| formula | functional | shortest C–W bond length between adsorbate and surface [Å] | shortest O–W bond length between adsorbate and surface [Å] | longest C–C bond in the adsorbed species [Å] | C–H bond distance in the adsorbate [Å] | C–O bond distance in the adsorbate [Å] |
|---|---|---|---|---|---|---|
| CCCHCO adsorbed on W(110) | rev-vdW-DF2 | 2.04 | 1.98 | 1.45 | 1.10 | 1.38 |